First-principles data

An O atom (bonded to 1 In and 3 Zn; 3.20 Å from the defect) at an O vacancy (charge 0; the missing O was bonded to 1 In and 2 Zn; nearest metals In at 1.2 Å, Zn at 2.3 Å, Zn at 2.4 Å, In at 3.0 Å and Zn at 3.1 Å) in amorphous InGaZnO_x (In/Ga/Zn molar ratio 2/1/3) was studied in LAK on r2SCAN geometries (remark: such values missed their lab check; a learned potential made the glass; includes a lasting rearrangement of the glass), where its ¹⁷O C_Q equals -1.38 MHz.

Within B2GP-PLYP-D3(BJ)//ωB97X-D3(BJ), the gas-phase dissociative ionization e⁻ + Hf(SMe)4 → Hf(SMe)3 + SMe⁺ + 2 e⁻ (remark: not checked against measurements) is found to have a 0 K thermochemical threshold energy of 13.27 eV.

Within LAK on r2SCAN geometries, a Ga atom (neighbours O at 1.89, 1.92, 1.95, 2.00 and 2.11 Å; nearest metal Zn at 2.81 Å; 4.25 Å from the defect) at interstitial H (charge 0; as H on metal; nearest metals Zn at 1.7 Å, Zn at 1.9 Å, Zn at 2.7 Å, In at 3.0 Å and Zn at 3.1 Å) in amorphous InGaZnO_x (In/Ga/Zn molar ratio 3/1/2) (remark: a learned potential made the glass; the structure isn't a minimum in HSE06; the isotropic part lacks core polarization; this form is never the stable one in HSE06) is found to have a ⁶⁹Ga isotropic hyperfine coupling constant of 28.9 MHz, a ⁶⁹Ga hyperfine tensor principal component with the smallest absolute value of 25.1 MHz, a ⁶⁹Ga HFC tensor principal value of intermediate magnitude of 26.3 MHz and a gallium-69 principal hyperfine parameter A of largest magnitude of 35.3 MHz.

Within r2SCAN+rVV10, an unsupported (110) slab of rutile TiO₂ (space group P42/mnm) containing 4 cation layers (bare slab, in-plane cell relaxed, areas from the unrelaxed cell) (remark: not checked against measurements) is found to have a surface energy (mean of both faces) of 0.82 J/m^2 and an absolute value of the vacuum-level discontinuity across the film of 0.00 eV.

Within ωB97X-D3(BJ), gaseous GeCl3SiHCl2 is found to have a permanent dipole moment of 1.92 D.

Ir(CH₂CHCH₂)₂(CH₂CHCH)* → Ir(CH₂CHCH₂)₂* + CH₂CHCH* on Al/Ir-terminated IrAl(110) was studied in harmonic transition-state theory on r2SCAN+rVV10//rev-vdW-DF2 (remark: the same calculation in rev-vdW-DF2 missed its lab check on barriers; a bond is so stretched that an adsorbate may be little more than its pieces), where its log10 of the reverse rate constant in s⁻¹ at 300 °C, per site at unit coverages equals 7.0.

Within rev-vdW-DF2//r2SCAN+rVV10, atomic H adsorbed on bare β-Si3N4(0001) (coverage 0.67 per nm²) (remark: not checked against measurements; the surface is metastable, as it has a lower form) is found to have an E_ads (negative for stable adsorption) of -3.33 eV and an E(adsorbate/surface) − E(surface) − ½E(H₂) of -0.90 eV.

Within B3LYP-D4/C-PCM with no outer waters, [As(C₃H₃O₄)(OH)₂] in water (trigonal pyramidal, singlet, ligand bound by 1 carboxyl O, protonated at carboxyl O; ligand, in any protonation state: malonate) is found to have a bond length r(As–O) to the ligand's carboxyl group of 1.952 angstrom, a shortest As–O(hydroxide) distance of 1.777 angstrom and a greatest arsenic–oxygen distance to coordinated OH⁻ of 1.799 angstrom.

Within r2SCAN+rVV10, the reaction Al(CH3)2* → AlCH3* + CH3* (decomposition of an adsorbed fragment; the group's CH3 moves to a surface Si atom that is three or more bonds from its site, and its Al atom bonds to a surface Si atom that is two bonds from its site) at the two atoms of one dimer (Si-Al(CH3)2 and Si-CH3) on otherwise clean silicon (001)-(2×1) surface (2.36 nm² surface cell) (remark: a state with two lone dangling bonds may have a lower, spin-polarized form; the surface rearranged as it relaxed) is found to have a length of the newly formed C-Si bond in the product of 1.88 angstrom and a length of the newly formed Al-Si bond in the product of 2.47 angstrom.

Within r2SCAN+rVV10, the etch step *RhBr2 + *Br → RhBr3(g) (the Rh is an adatom, and takes Br from the terrace) on Rh(111) with 1.0 Br/nm² on the terrace (0.99 nm² surface cell) (remark: not checked against measurements; r2SCAN+rVV10's magnetism here may be an artefact; the open-shell product is less sure) is found to have a reaction energy including product desorption of 6.12 eV and a ΔE_des of the volatile product from its most stable adsorbed configuration located of 5.83 eV.

An O atom (bonded to 2 In, 1 Ga and 1 Zn; 2.63 Å from the defect) at an O vacancy holding one H (charge -1; as H on metal; the missing O was bonded to 1 In, 1 Ga and 1 Zn; nearest metals Zn at 1.8 Å, In at 2.4 Å, Ga at 2.8 Å, In at 2.9 Å and Zn at 3.0 Å) in InGaZnO₄ (amorphous, low density, 5.53 g/cm³) was studied in HSE06 on r2SCAN geometries (remark: such values missed their lab check; a learned potential made the glass; metals trap two of the electrons, and in HSE06 such forms are almost never as stable as charge +1; includes a lasting rearrangement of the glass), where its ¹⁷O C_Q equals -2.14 MHz.

Within B2GP-PLYP-D3(BJ)//ωB97X-D3(BJ), the gas-phase dissociation RuMeCl2 → RuCl2 + CH3 (remark: not checked against measurements) is found to have a ΔE_diss(0 K) of 1.89 eV.

Within ωB97M-V//ωB97X-D3(BJ), the gas-phase dissociative electron attachment e⁻ + HfCp2(OH) → HfCp2⁻ + OH (remark: not checked against measurements) is found to have a 0 K thermochemical threshold energy of 5.47 eV.

the transition state of the gas-phase reaction Si(CH3)2(N(CH3)2)2 + SiF(OH)(OSiH3)2 → Si(CH3)2(N(CH3)2)(OSiF(OSiH3)2) + HN(CH3)2 (singlet path; second reactant: a molecular model of a silanol beside a fluoride; surface modeled: silica) was studied in ωB97X-D3(BJ), where its magnitude of the imaginary wavenumber equals 88 1/cm and its sum of Hirshfeld charges on the atoms of the first reactant equals 0.39 e.

Within PBEsol + dilute-defect thermodynamics, Al8 Mo3 (C2/m) (0.2 at.% Al-rich, unit cell with β = 101°) (remark: the same calculation in r2SCAN missed its lab check on diffusion in compounds; a lower path may exist) is found to have a Q_eff (Mo vacancy, ∥ c, 300 °C), formation plus migration of 4.54 eV, an effective activation energy for diffusion along c via the Al antisite-vacancy pair at 300 °C (formation + migration) of 5.37 eV, an effective activation energy for diffusion along c via the Mo antisite-vacancy pair at 300 °C (formation + migration) of 7.35 eV, an effective activation energy for divacancy-mediated diffusion along the c axis at 300 °C (formation + migration) of 5.91 eV and an apparent activation energy for diffusion parallel to c by the Mo interstitial mechanism at 300 °C, formation and migration energies combined of 7.49 eV.

A surface Ti atom (bonded to 8 Si, and to Cl of the adsorbate; level with the adsorbate-free surface's top heavy atom; one of 2 alike) beside intact adsorbed SiCl4 on bare C54-TiSi2(001) (coverage 0.64 per nm²) was studied in PBEsol ΔSCF on r2SCAN+rVV10 geometries (remark: its lab check passed, but had no case like this; the thin slab distorts; the surface is metastable, as it has a lower form; at best metastable, as a reacted form is lower), where its Ti 2p3/2 binding energy shift relative to the substrate peak equals 0.43 eV.

Within HSE06 on r2SCAN geometries, an O atom (bonded to 3 In; 2.43 Å from the defect) at an O vacancy holding two H (charge 0; as two H on metals; the missing O was bonded to 2 In and 2 Zn; nearest metals In at 2.1 Å, Zn at 2.2 Å, Zn at 2.3 Å, In at 2.3 Å and Zn at 3.3 Å) in amorphous ternary oxide containing indium and zinc in a mole ratio of 2 to 1 (remark: such values missed their lab check; a learned potential made the glass) is found to have a ¹⁷O C_Q of 4.51 MHz.

an added W atom in a-Ta₅₀Si₂₀N₃₀ (relaxation started from the biggest holes in the network, averaged over sites) was studied in r2SCAN (remark: not checked against measurements; a learned potential made the glass; the glass settled further at some sites), where its dissolution energy relative to bulk W equals 0.93 eV.

Ga–As bond cleavage in Ga(OH)₂(H₂O)-AsH₂ (a cluster model of GaAs) by H₃PO₄ in aqueous solution (1 M etchant, 3 more waters treated explicitly, bond from the metal to the incoming group forms first) was studied in ωB97M-V/SMD//B3LYP-D4 (remark: this method missed its lab check; the change with temperature is unreliable; the metal has fewer neighbors than in many solids, so may react far more easily than its film; the metal may hold too few waters; ωB97M-V's barriers on metals are below measured ones), where its largest free energy barrier at 80 °C measured from the reactants or any preceding minimum equals 73.5 kJ mol⁻¹, its log10 k (Eyring, per bond, k in s⁻¹, 80 °C, 1 M etchant) equals 2.0, its largest free energy barrier at 160 °C measured from the reactants or any preceding minimum equals 74.3 kJ mol⁻¹ and its log10 k (Eyring, per bond, k in s⁻¹, 160 °C, 1 M etchant) equals 4.0.

Within harmonic transition-state theory on r2SCAN+rVV10//rev-vdW-DF2, the reaction Ir(CH2CHCH2)(CO)3* → Ir(CH2CHCH2)(CO)2* + CO* on Ir(111) (remark: the same calculation in rev-vdW-DF2 missed its lab check on barriers; a bond is so stretched that an adsorbate may be little more than its pieces; a ligand is bound by another atom than usual; it probably has a faster way to split) is found to have a log10(k_f/s⁻¹) at 200 °C of 12.2, a log10(k_f/s⁻¹) at 300 °C of 12.3 and a log10(k_f/s⁻¹) at 400 °C of 12.4.

Within HSE06, an Ag_Zn center in wurtzite ZnO (charge 0, spin 1/2, about C3v symmetry, nucleus: O with 4 Zn at 1.98 to 2.00 Å, 3.17 Å from the atom with the most spin) is found to have an isotropic hyperfine parameter a for ¹⁷O of -4.37 MHz, a ¹⁷O anisotropic HFCC A_aniso (A∥ = A_iso + 2A_aniso) of -0.95 MHz, a nuclear quadrupole coupling constant of ¹⁷O of 0.04 MHz, a spin-up minus spin-down electron count in the atom's Voronoi cell of 0.006 electrons, a s-projected spin magnetization within the atom's PAW sphere of 0.001 electrons and a l = 1 component of the spin population in the atom's PAW sphere of 0.004 electrons.

Within scalar-relativistic MP2, an isolated Si⁰–Mn⁰ atom pair (classical trajectories on the repulsive branch of the lowest potential curve found, at the stated c.m. energy) (remark: not checked against measurements; less sure, as one determinant describes the pair poorly) is found to have a diffusion cross-section Q⁽¹⁾ at E = 100 eV of 2.93 Å², a diffusion cross-section Q⁽¹⁾ at E = 300 eV of 1.77 Å², a diffusion cross-section Q⁽¹⁾ at E = 1000 eV of 0.833 Å² and a diffusion cross-section Q⁽¹⁾ at E = 3000 eV of 0.377 Å².

Within PBEsol, Ce-doped tetragonal Hf₀.₅Zr₀.₅O₂ (P42/nmc) with 12.5% of the cation sites substituted (cell and ions relaxed to zero stress, single Hf₁₄Zr₁₄Ce₄O₆₄ SQS cell) is found to have a shortest pseudocubic lattice parameter of 5.100 angstrom, a median of the three pseudocubic lattice parameters of 5.105 angstrom and a longest pseudocubic axis of 5.197 angstrom.

Within B2GP-PLYP-D3(BJ)//ωB97X-D3(BJ), the gas-phase dissociative ionization e⁻ + Rh(Me-amd)(CO) → Rh(CO)⁺ + Me-amd + 2 e⁻ (Me-amd: N,N'-dimethylacetamidinato) (remark: not checked against measurements) is found to have a 0 K thermochemical threshold energy of 11.34 eV.

Within LAK on r2SCAN geometries, an In atom (with a share of the trapped electrons; neighbours O at 2.11, 2.16, 2.16, 2.25 and 2.27 Å; nearest metal In at 2.82 Å; 3.74 Å from the defect) at an O vacancy holding one H (charge -1; as H on metal; the missing O was bonded to 1 In and 3 Zn; nearest metals Zn at 1.8 Å, Zn at 2.1 Å, In at 2.2 Å, Zn at 2.4 Å and Zn at 3.3 Å) in amorphous ternary oxide containing indium and zinc in a mole ratio of 1 to 1 (remark: such values missed their lab check, which had only other elements; a learned potential made the glass; it may ionize in a larger cell; metals trap two of the electrons, and in HSE06 such forms are almost never as stable as charge +1) is found to have a quadrupole coupling constant C_Q of ¹¹⁵In of 193 MHz and an asymmetry parameter η of the electric field gradient tensor of 0.61.

Within transition-state theory on r2SCAN+rVV10 (no better than guessing on published processes), the initial uptake of tetrakis(dimethylamido)hafnium after the inhibitor butanal (100 Pa; a full layer wherever it stays) on clean TiN(100) vs. a-HfO₂ with 6.7 OH/nm² (precursor partial pressure 10 Pa) (remark: this method missed its lab check on sticking probabilities; first steps on ideal surfaces, not a film's selectivity; one patch of a glass that a learned potential made; this approach missed its lab check on selectivity; uptake on HfO2 is rough; uptake on TiN(100) may be too low) is found to have a decades of uptake selectivity, TiN(100) over HfO₂, at 150 °C of -44.4, a decades of uptake selectivity, TiN(100) over HfO₂, at 250 °C of -38.1 and a decades of uptake selectivity, TiN(100) over HfO₂, at 350 °C of -33.8.

The reaction HfCp(NMe2)3 → C11H22HfN3* + H* (by C-H scission; HfCp(NMe2)3 = (cyclopentadienyl)tris(dimethylamido)hafnium) at a full inhibitor layer of acetylacetone (enol) (bound by Hacac → C5H7O2* + ½ H2; 2.7 per nm²) on bare W(110) (1.48 nm² cell, gas at 10 Pa) was studied in transition-state theory on rev-vdW-DF2//r2SCAN+rVV10 (remark: not checked against measurements; a product has no bond to the surface, and might desorb; assumes that the H is carried off; with estimated vibrations), where its log10 of the net rate per site in s⁻¹ at 150 °C, ignoring competing reactions equals -26.2, its log10 of the net rate per site in s⁻¹ at 250 °C, ignoring competing reactions equals -22.5 and its log10 of the net rate per site in s⁻¹ at 350 °C, ignoring competing reactions equals -20.0.

Ge3 La2 Li2 (Cmcm) (r2SCAN cell and atomic positions, with b > c > a) was studied in r2SCAN + Boltzmann transport with a constant mean free path (remark: this method missed its lab check; the bands' parts of the mean Hall coefficient nearly cancel, so unequal scattering could change even its sign; so anisotropic that a polycrystal's value can lie far from the mean), where its apparent carrier density 1/(e·abs(⟨R_H⟩)) at 295 K equals 0.667 ×10²² cm⁻³ and its μ_Hall/ℓ (T = 295 K, MFP ℓ in nm) equals 1.26 cm² V⁻¹ s⁻¹.

the IrF₆(a) + SiH₃(a) → IrF₅(a) + SiH₃F(a) step at the silicon-terminated (011) plane of IrSi (indexed with b < a < c) was studied in r2SCAN+rVV10//rev-vdW-DF2 (remark: this method puts whole depositions too far uphill), where its ΔE_r (each adsorbed species calculated separately) equals -0.93 eV.

Within r2SCAN+rVV10//rev-vdW-DF2, the elementary step SiH₂Br₂* + * → SiHBr₂* + H* on NbSi₂(101̄2) with Si termination (remark: not checked against measurements) is found to have a ΔE_r (each adsorbed species calculated separately) of -0.43 eV.

Within r2SCAN, H migration by the interstitial mechanism in hexagonal La2O3 (P-3m1) (path: the lowest for long-range travel within one plane, charge +1) (remark: not checked against measurements) is found to have a migration energy of 0.47 eV.

Within transition-state theory on r2SCAN+rVV10, dimethylbis(methylcyclopentadienyl)hafnium adsorbed on a-Ta₂O₅ with a surface OH coverage of 4.7 per nm² (cell footprint 1.27 nm², gas pressure set to 10 Pa) (remark: not checked against measurements; one patch of a glass that a learned potential made; the slab has a lower form) is found to have a log10(equilibrium coverage) of the molecularly adsorbed species at 250 °C, as a fraction of sites and with reactions neglected of -1.6.